Simulation summary

4H-SiC (space group P63mc), Mg on Si's site next to vanadium (V, which isn't a vacancy) on Si's site, 4H polytype, charge 0, spin 1/2, on the hexagonal site of Si and the quasi-cubic site of Si, about C1 symmetry, nucleus: Si with 4 C at 1.86 to 1.89 Å, 1.86 Å from the atom with the most spin
functional: DD-PBE0 on HSE06 geometries
net spin within the atom's Voronoi cell: 0.004 electrons